Computed values

Compound	Symmetry	Theory	Result
SrPd2F8	C2/m	DFT (r2SCAN)	minimum palladium–fluorine bond distance d_min 1.93 Å; minimum strontium–fluorine bond distance d_min 2.39 Å
C14H12CdN6O2S2	P2_1/c	r2SCAN+rVV10	minimum nitrogen–hydrogen bond distance d_min 1.01 Å; minimum carbon–hydrogen bond distance d_min 1.08 Å; minimum carbon–nitrogen bond distance d_min 1.17 Å; minimum carbon–oxygen bond distance d_min 1.24 Å; shortest C–C distance 1.38 Å; minimum carbon–sulfur bond distance d_min 1.63 Å
WIr2	Pnma	DFT (r2SCAN)	minimum tungsten–iridium bond distance d_min 2.69 Å
Fe3Pd4Au	Pmma	DFT (r2SCAN)	minimum iron–palladium bond distance d_min 2.67 Å; minimum palladium–gold bond distance d_min 2.73 Å
Rb4Pa3USe8	R-3m	r2SCAN+rVV10	minimum protactinium–selenium bond distance d_min 2.93 Å; minimum uranium–selenium bond distance d_min 2.95 Å; minimum rubidium–selenium bond distance d_min 3.38 Å
C24H24CuN6O14S2	P-1	r2SCAN+rVV10	minimum hydrogen–oxygen bond distance d_min 0.97 Å; minimum nitrogen–hydrogen bond distance d_min 1.02 Å; minimum hydrogen–carbon bond distance d_min 1.08 Å; minimum carbon–oxygen bond distance d_min 1.23 Å; minimum nitrogen–carbon bond distance d_min 1.29 Å; shortest C–C distance 1.39 Å
Cs5Hg19	I4/m	DFT (r2SCAN)	shortest Hg–Hg distance 3.05 Å; minimum cesium–mercury bond distance d_min 3.76 Å
TlFeScCl6	C2	r2SCAN+U+rVV10	minimum iron–chlorine bond distance d_min 2.48 Å; minimum scandium–chlorine bond distance d_min 2.48 Å; minimum thallium–chlorine bond distance d_min 3.14 Å
Cs3Ca2H7	I4/mmm	DFT (r2SCAN)	minimum calcium–hydrogen bond distance d_min 2.29 Å; minimum cesium–hydrogen bond distance d_min 3.17 Å
Sc4NiIn3	P4/mmm	DFT (r2SCAN)	minimum scandium–nickel bond distance d_min 2.73 Å; minimum scandium–indium bond distance d_min 3.12 Å
YMg7	I4/mmm	DFT (r2SCAN)	shortest Mg–Mg distance 3.10 Å; minimum yttrium–magnesium bond distance d_min 3.25 Å
SrPdAgAs2	P4/nmm	DFT (r2SCAN)	minimum palladium–arsenic bond distance d_min 2.50 Å; minimum silver–arsenic bond distance d_min 2.73 Å; minimum strontium–arsenic bond distance d_min 3.37 Å